1. diamond cubic Si [Fd-3m], B on Si's site next to interstitial Si, charge 0, spin 1/2, about Cs symmetry, nucleus: Si with 4 Si at 2.34 to 2.35 Å, 3.48 Å from the atom with the most spin, mean of 2 alike: PBEsol on HSE06 geometries (remark: this charge is never the stable one) Voronoi spin population of the atom 0.030 electrons